Simulation summary

1. cubic Rh (space group Fm-3m, cubic), substitutional-interstitial Al-C pair (Al on the Rh site), separated by 3.36 Å, 3 host atoms adjacent to both, 6 Rh around C, 108-site supercell: RPBE on rescaled r2SCAN geometries (remark: not checked against measurements) binding energy Eb (positive values indicate an attractive interaction) 0.113 eV
2. a-Ga-Zn-O (cation ratio Ga:Zn = 1:5), H atom (neighbours Zn at 1.82 Å (which has 2 O), Zn at 1.83 Å (3 O), Zn at 1.86 Å (3 O); nearest O at 2.83 and 2.91 Å) at an O vacancy holding one H (charge 0; as H on metal; the missing O was bonded to 4 Zn; nearest metals Zn at 1.8 Å, Zn at 1.8 Å, Zn at 2.2 Å, Zn at 2.7 Å and Zn at 3.3 Å): r²SCAN (remark: not checked against measurements; a learned potential made the glass; it may ionize in a larger cell; this form is never the stable one in HSE06) isotropic hyperfine constant A_iso of ¹H 12.1 MHz, principal value of A(¹H) with the smallest magnitude 10.8 MHz, principal value of A(¹H) with the second-largest magnitude 11.1 MHz, strongest principal hyperfine coupling to the hydrogen-1 nucleus 14.5 MHz